Computed values

Crystal & System & Method & Remark & Result \\
\hline
polycrystalline θ-CuAl2 interconnect line with no liner & trench aspect ratio (depth:width) of 2, 295 K, walls fully diffuse, grain size = linewidth & PBEsol + a Boltzmann-Landauer line model & not checked against measurements; some of the line model's inputs missed their lab checks; the grain boundaries' resistance may not be converged & linear resistance (R per unit length) of the line in a 8 nm wide trench 1760 Ω/μm; linear resistance (R per unit length) of the line in a 10 nm wide trench 949 Ω/μm; linear resistance (R per unit length) of the line in a 15 nm wide trench 317 Ω/μm; linear resistance (R per unit length) of the line in a 20 nm wide trench 149 Ω/μm; linear resistance (R per unit length) of the line in a 50 nm wide trench 15.4 Ω/μm \\
polycrystalline aluminum line, fcc, with a 1 nm non-conducting liner & trench twice as deep as wide, 295 K, diffuse walls, grain length a third of the conductor's width & PBEsol + a Boltzmann-Landauer line model & not checked against measurements; some of the line model's inputs missed their lab checks & linear resistance (R per unit length) of the line in a 12 nm wide trench 697 Ω/μm \\
polycrystalline CsCl-type RhAl interconnect line with 1 nm of nonconducting liner & trench aspect ratio (depth:width) of 2, 295 K, walls fully diffuse, grain size = linewidth & r2SCAN + a Boltzmann-Landauer line model & not checked against measurements; some of the line model's inputs missed their lab checks; the grain boundaries' resistance may not be converged & linear resistance (R per unit length) of the line in a 8 nm wide trench 10500 Ω/μm; linear resistance (R per unit length) of the line in a 10 nm wide trench 4760 Ω/μm; linear resistance (R per unit length) of the line in a 15 nm wide trench 1240 Ω/μm; linear resistance (R per unit length) of the line in a 20 nm wide trench 500 Ω/μm; linear resistance (R per unit length) of the line in a 50 nm wide trench 33.5 Ω/μm; linear resistance (R per unit length) of the line in a 12 nm wide trench 2570 Ω/μm \\